First-principles data

compound  system  functional  remark  result
Ge vacancy defect near the (001) Ge/HfO2 interface  at a depth of 7.5 Å in the Ge from interface 1, between its upper (001) surface and HfO2, site bound to 4 Ge  TASK  one site in one model; one charge is only metastable; not converged with the cell's size; an unsure charge correction; the same calculation in HSE06 missed its lab check  defect level (-3/-4) above E_V of germanium 1.05 eV
oxygen vacancy near the interface of germanium (001) with GeO2  0.4 Å from interface 1 on the amorphous GeO2 side  HISS  one site in one model; one charge is only metastable; the same calculation in HSE06 missed its lab check  defect level (+2/+1) above E_V of germanium -0.08 eV; defect level (+2/0) above E_V of germanium -0.14 eV; defect level (+1/0) above E_V of germanium -0.21 eV; defect level (0/-1) above E_V of germanium 1.40 eV; defect level (0/-2) above E_V of germanium 1.05 eV
a Ge vacancy near the interface of Al2O3 on Ge(001)  0.6 Å into the Ge from interface 1, the upper (001) face of Ge against Al2O3, at a site bonded to 2 Ge + 2 O  TASK  one site in one model; a metastable level in HSE06; the defect moves or rebonds away from this site; its rebonding leaves an atom further out short of a bond; not converged with the cell's size; the same calculation in HSE06 missed its lab check  defect level (-3/-4) above E_V of germanium 0.39 eV